First-principles data

Q: What does DFT-PBEsol give for a substitutional Cu impurity at the Co site (site 1 of 2) in IrCo2NiSi4 in Pm, monoclinic (substitution level 1/8)?
A: The substitution energy is 1.18 eV.